Computed values

According to PBEsol+D3(BJ), CsRb₂Ag₃BiSb [#160] (remark: doubtful: it includes the strain energy of another functional's geometry) has an enthalpy of formation of -0.2 eV atom⁻¹.